Compound	System	Theory	Remark	avg. bond length (stretching bonds) [Å]
SiO$_2$ (amorphous, surface OH: 4.1 nm⁻²)	band of the symmetric C-H stretch of CH3 bonded to C (mixed with the symmetric C-H stretch of CH2 bonded to two C; one mode per cell) at the reacting site before the step O-H* + O-Si(nPr)Cl2* → (O)2Si(nPr)Cl* + HCl (earlier: Si(nPr)Cl3 binds at O-H and loses Cl as HCl), cell area 1.5 nm²	GGA-PBEsol	one small patch, and a learned potential made the glass	1.103